Computed values

PBEsol gives a neutral P vacancy (next to 3 Mo and 3 Ta) in Ta2WMoP4 (space group P-6m2) (32-atom cell) a density of states within about 0.4 eV of the Fermi level of 0.472 states/eV per atom. PBEsol predicts that the (001) surface of YAuSi (space group Pnma) (3.9 Å film) has a mean distance to the nearest neighbour of 2.573 Å, a distance between the film's outermost nuclei of 2.615 Å and a shortest distance between two atoms of 2.427 Å.